Computed values

We ran r2SCAN meta-GGA on the (021) Pd$_{7}$Nb surface (space group Cmmm) and found that its surface energy is 1.64 J/m². When Ti3InN (space group Pm-3m) is calculated with DFT (PBEsol), the net magnetic moment is 0.00 μB per atom. We ran isotropic Eliashberg theory in PBEsol on Ru$_{2}$Tm (space group P6$_{3}$/mmc) and found that its superconducting temperature by isotropic Eliashberg theory is 6.2 K. We ran r2SCAN, with independent particles on Pb$_{2}$Ga$_{7}$ (space group P$\bar{3}$1m) and found that its film's extinction coefficient k at 248 nm is 2.83 and its film's refractive index n at 248 nm is 0.32. We ran HSE06 hybrid DFT on Sc2O2S (space group P63/mmc) and found that its calculated band gap is 3.20 eV. When the (101) surface of Na8Cd (space group I4/mmm) is calculated with r2SCAN+rVV10, the work function is 2.67 eV. When GaBe$_{2}$CuSe$_{4}$ (space group I$\bar{4}$2m) is calculated with strained cells' levels (r2SCAN, without spin-orbit coupling), the holes' deformation potential is 1.3 eV. We ran r2SCAN meta-GGA on Sc5AsSe4 (space group Immm) and found that its formation energy is -1.79 eV per atom. We ran r2SCAN with the gap of HSE06, with independent particles on BeZn$_{3}$Se$_{4}$ (space group P$\bar{4}$3m) and found that its highest principal refractive index at 1310 nm is 2.46. When rocksalt zirconium monoarsenide is calculated with r2SCAN meta-GGA, the formation energy is -1.27 eV per atom. When V$_{2}$ScK$_{3}$O$_{8}$ (space group P$\bar{3}$m1) is calculated with DFT (PBEsol), the electronic permittivity is 3.62, the lowest optical vibration at Γ is 41 cm⁻¹, the highest vibration at Γ, with the longitudinal shift is 995 cm⁻¹ and the width of negative permittivity between 770 and 1250 cm⁻¹ is 50.1 cm⁻¹. When Al$_{2}$Pd$_{6}$La$_{3}$ (space group Im$\bar{3}$m) is calculated with r2SCAN meta-GGA, the volume is 20.6 Å³ per atom. We ran vdW-DF-cx on ZrSn2 (space group Fddd) and found that its net magnetic moment is 0.00 μB per atom. We ran r2SCAN+rVV10 on InRb$_{2}$Ge$_{4}$As$_{7}$ (space group Cm) (non-spin-polarized) and found that its density is 4.74 g/cm³ and its cohesive energy is 3.29 eV/atom. When Cu$_{13}$Mn$_{3}$ (space group Im$\bar{3}$m) is calculated with r2SCAN meta-GGA, the largest atomic moment is 3.94 μB, the magnetisation is 0.00 T, the size of the spin polarisation at Fermi level is 0.00 % and the lead of parallel spins over the best other order is -42 meV per magnetic atom. When epsilon-niobium(III) nitride is calculated with r2SCAN meta-GGA, the formation energy is -1.09 eV per atom. Experiment gives NbN (hexagonal) a formation enthalpy of -56.8 kcal/mol. When Al$_{3}$Ca$_{2}$Ge (space group R$\bar{3}$m) is calculated with r2SCAN meta-GGA, the density is 3.14 g/cm³, the energy above competing phases is 54 meV/atom, the cohesive energy is 3.55 eV/atom and the states at Fermi level is 0.38 per eV per atom. We ran derived from AMSET without the carriers' screening of phonons (r2SCAN's bands fitted to HSE06's, with spin-orbit coupling), and from the phonons' Boltzmann equation (r2SCAN) on ZnMg$_{4}$Se$_{5}$ (space group R3m) and found that its peak figure of merit with electrons at 900 K for the lattice scaled from 300 K is 0.066. We ran r2SCAN meta-GGA on SnRh$_{2}$Mg (space group Fm$\bar{3}$m) and found that its calculated band gap is 0.00 eV. We ran r2SCAN+U on Bi2NiTcO6 (space group C2/c) and found that its volume is 12.6 Å³ per atom. When Cd$_{4}$HgO$_{5}$ (space group I4/m) is calculated with r2SCAN+rVV10, the bulk modulus is 152 GPa. When the (13$\bar{1}$) Lu$_{6}$Te$_{2}$S surface (space group P2$_{1}$/c) is calculated with r2SCAN meta-GGA, the work function is 3.29 eV. When GaCuSiSe$_{4}$ (space group I$\bar{4}$) is calculated with HSE06 hybrid DFT, the calculated band gap is 2.63 eV. When the (0001) surface of Bi4Te (space group P-3m1) is calculated with r2SCAN+rVV10, the surface energy is 0.24 J/m².